Computed values

Task: estimate the HSE06 hybrid DFT result for the V_Au⁰ defect (next to 6 Ag and 7 Au) in PtAu8Ag6 (No. 148) (pure-element reservoirs, 30-atom supercell) (remark: doubtful: it includes the strain energy of another functional's geometry).
Answer: E_form 0.6 eV

Q: What does DFT-LDA give for the V_Ni⁰ defect in La2RhNiB2N2 (No. 115) (pure-element reservoirs, 32-atom supercell) (remark: doubtful: it includes the strain energy of another functional's geometry)?
A: The E_form is 2.3 eV.